Q: What does GGA-PBEsol give for Ba₂PbGeF₁₂ (space group C2/m)?
A: The atomic volume is 14.8 Å^3/atom.

Task: estimate the rev-vdW-DF2 result for Ge4SSe2Te (space group Pm) (+1% biaxial strain in the (001) plane).
Answer: atomic volume 24.6 Å^3/atom